{"formula": "LuRbSe2", "sg": "R-3m", "xc": "r²SCAN+rVV10", "ρ [g/cm^3]": 5.98, "decomposition energy (negative if stable) [meV per atom]": -189, "cohesive energy of the solid [eV atom⁻¹]": 4.66}
{"formula": "eitelite Na2MgC2O6", "xc": "r²SCAN", "ρ [g/cm^3]": 2.77, "decomposition energy (negative if stable) [meV per atom]": -9, "cohesive energy of the solid [eV atom⁻¹]": 5.32, "experimental value": "density = 2.729 g/cm³ (288 K)"}
{"formula": "ZnLiSb", "sg": "F-43m", "xc": "r²SCAN", "ρ [g/cm^3]": 5.05, "cohesive energy of the solid [eV atom⁻¹]": 2.31, "experimental value": "ZnLiSb (GaGeLi type, P63mc): density = 5.222 g/cm³"}
{"formula": "SrZnIn3", "sg": "I4mm", "xc": "r²SCAN", "ρ [g/cm^3]": 6.38, "decomposition energy (negative if stable) [meV per atom]": -12, "cohesive energy of the solid [eV atom⁻¹]": 2.51, "total density of states (TDOS) at EF [per eV per atom]": 0.24}